rev-vdW-DF2 predicts that BO adsorbed on Al/Ni-terminated NiAl(110) has a smallest bond length between B of the adsorbate and Ni of the surface of 2.01 Å, a smallest bond length between B of the adsorbate and Al of the surface of 2.26 Å, a smallest bond length between O of the adsorbate and Al of the surface of 1.95 Å and a d(B–O) in the adsorbate of 1.29 Å.